DFT results

EuOF [R-3m] was studied in GGA-PBEsol, where its magnetic moment per atom equals 2.0 μB/atom.

BaCo<sub>2</sub>F<sub>6</sub> [P-31m] (+0.8% uniaxial strain along [11-20]) was studied in GGA-PBEsol, where its magnetic moment per atom equals 0.7 μB/atom.